1. the reaction AlH(CH3)2Cl* → AlH(CH3)2* + Cl* on Al/Rh-terminated RhAl(110): optB88-vdW//rev-vdW-DF2 (remark: this method puts whole depositions too far uphill; a bond is so stretched that an adsorbate may be little more than its pieces) reaction energy with each species adsorbed separately 0.01 eV
2. 4H-SiC, Fe_Si, 4H polytype, Si(h) site, q = 0: HSE06 (remark: from a small supercell, whose images affect the defect strongly) distance between Fe and its 3 nearest C neighbours 1.89 angstrom, harmonic iron–carbon stretch constant for the 3 closest carbon atoms 10.5 eV/Å², 4th shortest Fe–C interatomic distance 1.91 angstrom, k_stretch(Fe–C) for the 4th nearest C 10.5 eV/Å²
3. Pd2PbBi [Cm], after r2SCAN structural relaxation, unit cell with c < a < b: PBEsol + Boltzmann transport with a constant mean free path (remark: the same calculation in r2SCAN missed its lab check; the mean Hall coefficient's sign depends on the scattering that is assumed) direction-averaged ordinary low-field Hall coefficient R_H at 295 K (negative for electrons) 0.150 ×10⁻¹⁰ m³/C
4. cubic Sc2O3 [Ia-3], interstitial H, charge +1, C1 symmetry, local vibrational mode: the highest of 3, mainly a stretch of O-H: r²SCAN (remark: rough, as the stretch pulls hard on its neighbours) harmonic frequency shift on replacing the defect's hydrogen with deuterium -834.6 cm-1, H/D wavenumber ratio in the harmonic approximation on deuteration of the defect 1.371, Δω_harm (¹⁶O → ¹⁸O at an O site 1.00 Å from the defect H) -10.5 cm-1
5. (110) twin boundary in B20 CoSi: LDA + Landauer transport (remark: the same calculation in r2SCAN missed its lab check on pure metals' clean boundaries; a lower structure may exist; sensitive to the cell, as the crystal has few channels; may not be converged; its magnetic state is unsure) RA_↑ 34.3 fΩ m², specific resistance, ↓ spin channel only 46.6 fΩ m²
6. reactant complex of the gas-phase ligand exchange MoH2Cp2 + Al(C2H5)3 → MoH(C2H5)Cp2 + AlH(C2H5)2, total electron spin 0: ωB97X-D3(BJ) S − S(separated reactants) at 298 K and 1 bar -195.4 J/(mol K), Mo–Al distance for the extra bond between the two reactants 3.04 angstrom, Mo-Al MBO (additional reactant–reactant bond) 0.34, H–Al distance for the extra bond between the two reactants 2.19 angstrom, H-Al MBO (additional reactant–reactant bond) 0.15, Hirshfeld group charge Q of the atoms originating from the first reactant 0.36 e
7. Si-F hydrolysis of Si(OSiH3)2(OH)-F (fluorinated SiO2 cluster model, aqueous, HF-assisted), microsolvated by 3 extra waters, 1 mol/L etchant, associative route: LC-ωPBE-D3(BJ)/SMD//B3LYP-D4 (remark: this method missed its lab check) ΔG(separated reactants → reactant complex) at 25 °C 27.6 kJ/mol, ΔG_TS1 relative to the sum of the isolated reactants (Si–O bond making, T = 25 °C) 56.5 kJ/mol, ΔG(INT1, adduct) at 25 °C relative to separated reactants 41.5 kJ/mol, free energy of intermediate 2 (an adduct) with respect to the isolated reactants at 25 °C 61.0 kJ/mol, relative Gibbs energy of TS3 (Si-F scission and H transfer, 25 °C, separated reactants = 0) 78.1 kJ/mol, G_rel of the product complex (25 °C, reference: infinitely separated reactants) 33.5 kJ/mol
8. RuAl [Pm-3m], migration of the N interstitial, highest saddle point along the three-dimensional migration path, N adjacent to 2 Ru and 2 Al: r²SCAN vibrational quantum of N for the lower of two modes orthogonal to the reaction coordinate (rigid host) 50 meV, upper local-mode energy ħω_⊥ of nitrogen transverse to the path (frozen host) 102 meV
9. a-SiO2 with a surface Si-CH3 concentration of 4.1 × 10¹⁴ cm⁻², etch step (*O)3Si(CH3) + HF(g) + NH3(g) → (*O)2SiF(CH3) + *OH + NH3(g) (HF breaking the Si-O back bond, with NH3 as the proton's relay), initial d(Si-O) = 1.62, 1.64, 1.67 Å and d(Si-C) = 1.85 Å at the reacting Si, 1.62 Å bond broken, cell area 1.45 nm²: HSE06-D3(BJ)//r2SCAN+rVV10 (remark: not checked against measurements; one patch of a glass that a learned potential made; one site of one small amorphous model) combined adsorption energy E_ads of both molecules in the pre-reaction complex (negative if favourable) -1.07 eV, reaction energy from separated reactants to separated products at the most favorable site found -2.07 eV
10. clean (0001) surface of ruthenium in comparison with amorphous SiO2 bearing 4.1 OH per square nanometer, initial uptake of (1-ethyl-1,4-cyclohexadiene)(ethylbenzene)ruthenium after the inhibitor (dimethylamino)trimethylsilane (100 Pa; a layer with a one-molecule gap in each cell wherever it stays), precursor partial pressure 10 Pa: transition-state theory on optB88-vdW//r2SCAN+rVV10 (no better than guessing on published processes) (remark: r2SCAN+rVV10 missed its lab check on sticking probabilities; first steps on ideal surfaces, not a film's selectivity; one patch of a glass that a learned potential made; the limits are for a further step that takes 1 s or no time; the reference surface relaxed to a lower form; the slab has a lower form; this approach missed its lab check on selectivity; uptake on Ru(0001) may be too high; uptake on SiO2 is rough) lower limit of log10 of the uptake-rate ratio Ru(0001)/SiO2 at 150 °C 6.3, lower limit of log10 of the uptake-rate ratio Ru(0001)/SiO2 at 250 °C 5.1, orders of magnitude by which uptake on Ru(0001) is faster than on SiO2 at 150 °C, upper limit 16.3, orders of magnitude by which uptake on Ru(0001) is faster than on SiO2 at 250 °C, upper limit 17.1
11. a Si dangling bond (backed by two Ge and one O) near the interface of HfO2/SiO2 on Si0.75Ge0.25(001) strained to Si, 0.4 Å into the Si0.75Ge0.25 from interface 4, the lower (001) face of Si0.75Ge0.25 against SiO2, total charge 0, reaction: Si-H + HF → Si-F + H2: HISS + transition-state theory with a kT/h prefactor (remark: one path at one site in one model; an end point may not be fully relaxed; the products have a lower arrangement; not checked against measurements) log10(k_reverse [s⁻¹]) at 125 °C, incl. ZPE -22.2, log10(k_reverse [s⁻¹]) at 400 °C, incl. ZPE -7.6
12. α-AlF3(01-12) plus one AlF3 unit, reaction Al* + 3 F* + 3 CH4(g) → Al(CH3)3(g) + 3 HF(g) at the added Al atom (originally bonded to 5 F), A = 1.92 nm² per surface cell: rev-vdW-DF2//r2SCAN+rVV10 (remark: r2SCAN+rVV10 missed its lab check on which materials etch) overall ΔE per removed atom 8.58 eV
13. SiH(NMe2)3 adsorbed on Si(100)-(2×1), with one Cl on each dimer atom, undissociated, 0.85 molecules/nm²: r2SCAN+rVV10 (remark: the gap nearly closes, so it's sensitive to the cell and method) shortest nonbonded H···Cl distance between adsorbate H and surface Cl 2.82 angstrom, largest change in C-H bond length on adsorption 0.010 angstrom
14. e + GeHF2Cl → F + GeHFCl+ + 2e (dissociative ionization, gas phase): B2GP-PLYP-D3(BJ)//ωB97X-D3(BJ) (remark: not checked against measurements) thermochemical onset at 0 K 13.86 eV
15. the gas-phase reaction AlCl2(OiPr) → AlCl(OiPr) + Cl: CCSD(T)//PBE0-D3(BJ) (remark: not checked against measurements) ΔH_diss(298 K) of the bond 486.5 kJ/mol
16. Fe_Se point defect in suspended monolayer 2H-MoSe2: HSE06 stable defect charge q (E_F = midgap) 0.00 e, highest thermodynamically stable charge state 1 e, lowest accessible stable charge state q -1 e